* LaBi2AlO6 in Pmn21: r²SCAN+D4 (remark: doubtful: it includes the strain energy of another functional's geometry) formation energy per atom -2.31 eV/atom
* WMoCSi in P3m1: PBE formation energy per atom -0.06 eV/atom
* Pb₂ScSbO₆ in Amm2: RPBE formation energy per atom -1.60 eV/atom
* Ni₂VSi in Pmm2: PET-OMat-S (machine-learned potential) formation energy per atom -0.31 eV/atom
* MgCu2SiS4 in Pmn21: PBE formation energy per atom -0.72 eV/atom
* Co4InAlB4 in Cmmm: PBEsol formation energy per atom -0.26 eV/atom
* Co₂PtSi₆ in I4/mmm: SevenNet-0 (machine-learned potential) formation energy per atom -0.47 eV/atom
* Fe2SeTe in P-6m2: r2SCAN (remark: doubtful: it includes the strain energy of another functional's geometry) formation energy per atom 0.02 eV/atom
* Zn4Sb2S in P4/mmm: SevenNet-0 (machine-learned potential) formation energy per atom 0.02 eV/atom
* CsCrF₅ in Pmc2₁: PBE+U formation energy per atom -2.91 eV/atom
* Ti₃NbSi₄ in Pmmm: r2SCAN formation energy per atom -0.48 eV/atom
* Bi₂AlRuO₆ in R3: PBE formation energy per atom -1.46 eV/atom
* Ti₃Mo₃C₅ in Cm: rSCAN (remark: doubtful: it includes the strain energy of another functional's geometry) formation energy per atom -0.66 eV/atom
* Ti₃FeCo₈ in P6₃mc: PBE formation energy per atom -0.21 eV/atom
* Ga2PCl in P-6m2: rev-vdW-DF2 formation energy per atom -0.32 eV/atom
* ScSn₂ in Fd-3m: r2SCAN formation energy per atom 0.06 eV/atom